First-principles data

Within r2SCAN meta-GGA, PtCuAl4 [R-3m] is found to have a phonon-induced electrical resistivity parallel to the basal plane at room temperature of 6.550 micro-ohm cm, a 300 K lattice-scattering resistivity along c of 7.973 micro-ohm cm, a total EPC strength λ of 0.365 and an electron mean free path (EMFP) at room temperature of 14.26 nm.